In₃GaAlP₅ [R3m] / PBEsol (remark: doubtful) / ε_s: 13